Calculated properties

With r2SCAN, we obtain for rhombohedral VSiO2 [R-3m] a lattice constant a of 2.698 Å, a lattice constant c of 18.36 Å, a density of 4.777 g/cm³ and a mean distance to the nearest neighbour of 1.844 Å.
With SCAN0, we obtain for monoclinic C4H10N4O2 [P2_1/c] a computed band gap of 6.81 eV.
Calculations on BaSi4O9 [C2] with HISS yield a computed smallest direct gap of 7.113 eV, a hole mass (harmonic mean over directions) of 1.943 m_e, a shear modulus (Hill average) of 66.40 GPa, a Young's modulus (Hill average) of 175.7 GPa, a Poisson's ratio (Hill average) of 0.323 and a longitudinal speed of sound in a polycrystal of 7.813 km/s.
With GW (G0W0@HSE06), we obtain for monoclinic InTeCl (indium telluride chloride) [C2/m] (remark: doubtful: the cells may differ in a second way, such as a distortion that only some of them made, so their differences needn't come from the stated change) a computed smallest direct gap of 2.821 eV.